DFT results

At the r²SCAN level, barium tantalum oxide (Ba8Ta16O31) (space group I4/mmm, No. 139) shows a bulk modulus of 188 GPa.

According to r²SCAN, Cu4ISTe2 (space group I-42m, No. 121) has a formation enthalpy of -0.16 eV/atom.

According to r²SCAN+rVV10, a (21-31)-oriented surface of Pd-Pb-Bi compound Pd3Pb3Bi4 (space group R-3, No. 148) (remark: perhaps lowered by a distortion) has a γ_surf of 0.65 J/m2.

According to r²SCAN, Hf2AuB3 (space group P-3m1) has a formation enthalpy of -0.89 eV/atom.